DFT results

- ordered Cd0.6Zn0.4S0.6Se0.4 (space group R3m): r2SCAN meta-GGA cell volume per atom 24.3 Å³/atom